DFT results

Formula & Space group & System & Theory & Remark & Result & experiment \\
\hline
Y$_3$PdIn$_5$ & P$\bar{6}$2m & +0.75% uniaxial deformation along [1$\bar{1}$00] & DFT (PBEsol) & - & DOS within ~0.2 eV of E$_F$ 0.315 states/eV per atom; total energy per atom referenced to zero strain 0.429 meV atom⁻¹; longitudinal stress in uniaxial tension (+) or compression (−) 0.757 GPa & - \\
Co$_3$Pd$_2$Fe$_3$ & P3m1 & - & MACE-MPA-0 (machine-learned potential) & - & stiffness matrix element C44 38.85 GPa; Poisson's ratio (Hill) 0.359; polycrystalline longitudinal elastic wave velocity v$_l$ 4.917 km/s; polycrystalline transverse sound velocity 2.304 km/s; θ$_D$^el 330.6 K & - \\
ZnPb$_3$O$_4$ & Amm2 & - & MACE-MPA-0 (machine-learned potential) & - & average volume per atom 20 A^3/atom & - \\
Ni2Cu7Sn3 & Imm2 & - & HSE06 hybrid DFT & - & DOS within ~0.4 eV of E$_F$ 0.259 states/eV per atom & - \\
CaPd4O8 & R-3m & on the lattice of BaPd4O8 & DFT (PBEsol) & - & DOS within ~0.4 eV of E$_F$ 0.709 states/eV per atom & - \\
V$_2$Co & I4/mcm & - & HSE06 hybrid DFT & - & stiffness matrix element C33 417.9 GPa; stiffness matrix element C44 75.47 GPa; Poisson's ratio (Hill) 0.398; polycrystalline longitudinal elastic wave velocity v$_l$ 6.459 km/s; polycrystalline transverse sound velocity 2.660 km/s; θ$_D$^el 389.6 K & - \\
CuGeF$_4$ & C2/c & under 3 GPa & PBEsol+DMFT & - & largest persistent d-electron local moment in the paramagnet 0.970 μ_B; instantaneous d-shell moment (maximum over sites) 0.989 μ_B & - \\
ordered AlP$_{0.2}$Sb$_{0.8}$ & I$\bar{4}$ & under 1.5 GPa & DFT (PBEsol) & - & theoretical min. direct gap 1.426 eV & - \\
Ag$_2$ZnAsSeS$_3$ & Cm & Cm chemical order, 50% hetero-pairs & WC & doubtful: it includes the strain energy of another functional's geometry & formation energy from the elements -0.2 eV/atom & - \\
Ta$_5$Cr$_4$Ni & P4/mmm & - & r2SCAN meta-GGA & - & average volume per atom 15 A^3/atom & - \\
Co$_4$Ni & Immm & (100) biaxial strain, ε = -1.6% & BEEF-vdW & - & DOS within ~0.2 eV of E$_F$ 1.132 states/eV per atom; spin polarization ratio near the Fermi energy -75.44 %; highest spin moment of any atom 1.700 μ_B; total energy per atom referenced to zero strain 7.115 meV atom⁻¹; half-trace of the in-plane stress tensor (compression negative) -6.568 GPa & - \\
Pb$_3$O$_2$Br$_2$ & C2/m & - & r2SCAN meta-GGA & - & formation energy from the elements -1.2 eV/atom & Pb3O2Br2 (Pnma): formation enthalpy = -1.0928 eV/atom \\
BaTiSn2O6 & P4mm & - & HSE06 hybrid DFT & - & theoretical min. direct gap 3.298 eV & - \\
In4NSb3 & R3m & at 3 GPa & r2SCAN meta-GGA & - & ΔV/V$_0$ -5.406 % & - \\
Hf$_2$TiCrN$_4$ & Imma & Imma chemical order, 46% hetero-pairs & r2SCAN meta-GGA & - & average volume per atom 10 A^3/atom & - \\
Ti$_2$VS$_4$Te$_2$ & P3m1 & in the unit cell of W$_2$VS$_4$Te$_2$ & HSE06+D3(BJ) & - & highest spin moment of any atom 1.062 μ_B & - \\